ZrO2 (Pca21), interstitial As
functional: DD-RSH-CAM
remark: this charge state isn't settled
d_min(As–O), q = +5: 1.79 Å
d_min(As–O), q = +3: 1.71 Å
d_min(As–O), q = +1: 1.80 Å

ordered Hf0.5Zr0.5O2 (Cmmm, orthorhombic), As in an interstitial position
functional: DFT-r2SCAN
remark: the guest may have taken a host atom's site
d_min(As–O), q = +3: 1.75 Å

β-Ga2O3, As at the Ga position, on the 4i site with 6 O neighbours at a mean 2.00 Å
functional: DD-RSH-CAM
d_min(As–O), q = +2: 1.80 Å
off-center displacement of As (charge state +2): 0.04 Å
d_min(As–O), q = 0: 1.82 Å
off-center displacement of As (charge state 0): 0.18 Å

cubic Sc2O3, As at the O position
functional: DFT-r2SCAN
d_min(As–O), q = +1: 1.90 Å
off-center displacement of As (charge state +1): 0.85 Å
d_min(As–Sc), q = -1: 2.36 Å
off-center displacement of As (charge state -1): 0.51 Å